Computed values

Calculations on orthorhombic B₈P₆SbAs (Amm2, no. 38) (ε = -3.6% along [001], all other strain components zero) with TM yield a reciprocal of the direction-averaged inverse hole effective mass of 0.393 mₑ.
With MACE-MPA-0 (machine-learned potential), we obtain for tetragonal Sr₄CaO₅ (I4/m, no. 87) a volume per atom of 16.9 Å³ per atom.
Calculations on tetragonal CrPd₃ (I4/mmm, no. 139) with rMS-RPBEl yield a near-Fermi-level density of states (DOS, window half-width ≈ 0.2 eV) of 1.159 states/eV per atom, a spin polarization near E_F of 65.09 % and a maximum site-projected spin moment of 3.284 μB.
With MACE-MPA-0 (machine-learned potential), we obtain for monoclinic Ni₇Cu₃ (C2/m, no. 12) a bulk modulus B_0 of 174 GPa.